Calculated properties

Ni1.5Co1.5V2O8 [Cmce], random alloy
functional: r²SCAN+U
mixing energy: 0.7 meV/atom
interaction parameter: 0.013 eV per shared site
net spin moment: 0.42 μB/atom
density: 4.77 g/cm³
volume above Vegard's law: 0.0 %

HgxCd1−xTe (x = 0.886) [F-43m], disordered solid solution
functional: r²SCAN+rVV10
mixing energy: 1.5 meV/atom
interaction parameter: 0.030 eV per shared site
density: 7.61 g/cm³
volume above Vegard's law: 0.0 %

(TixV1−x)2AlC (x = 0.25) [P63/mmc], disordered solid solution
functional: r2SCAN
mixing energy: 1.6 meV/atom
interaction parameter: 0.017 eV per shared site
density: 4.72 g/cm³
volume above Vegard's law: -0.5 %

CuAl(Te1−xSx)2 (x = 0.896) [I-42d], disordered solid solution
functional: r²SCAN+rVV10
mixing energy: 23.9 meV/atom
interaction parameter: 0.512 eV per shared site
density: 3.82 g/cm³
volume above Vegard's law: -0.1 %

GdxSc1−xAlO3 (x = 0.375) [Pnma], disordered solid solution
functional: r2SCAN
mixing energy: 29.6 meV/atom
interaction parameter: 0.631 eV per shared site
density: 5.52 g/cm³
volume above Vegard's law: 0.7 %

Y0.238Mg0.762NiSb [F-43m], random alloy
functional: r2SCAN
mixing energy: 33.4 meV/atom
interaction parameter: 0.553 eV per shared site
density: 6.37 g/cm³
volume above Vegard's law: 1.0 %

TaxSc1−xB2 (x = 0.25) [P6/mmm], disordered solid solution
functional: r2SCAN
mixing energy: -91.1 meV/atom
interaction parameter: -1.457 eV per shared site
density: 5.76 g/cm³
volume above Vegard's law: -1.4 %

In0.945Sb0.055P [F-43m], random alloy
functional: r²SCAN+rVV10
mixing energy: 13.3 meV/atom
interaction parameter: 0.516 eV per shared site
density: 4.73 g/cm³
volume above Vegard's law: -0.4 %